Computed values

Calculations on a surface Cl atom (bonded to Si, and to Al of the adsorbate; 0.2 Å below the adsorbate-free surface's top heavy atom) beside reacted AlHMe2 (split into CH4AlCl (with Cl from the slab, on Cl) and CH3 (on Si)) on 2×1-reconstructed Si(100) slab with both atoms of every dimer singly Cl-terminated (areal coverage of 0.85 per square nanometer) with r2SCAN ΔSCF on r2SCAN+rVV10 geometries (remark: its lab check passed, but had no case like this; other products may be lower) yield an E_B(Cl 2p3/2) (adsorbate-free surface E_vac = 0, calibrated to one experimental line) of 205.16 eV.
Calculations on V in solid solution in tungsten in No. 223 with PBEsol on r2SCAN geometries (remark: the same calculation in r2SCAN missed its lab check on differences between solutes) yield an equilibrium activation enthalpy of vacancy-assisted diffusion, with its most stable site as the zero of energy of 6.47 eV.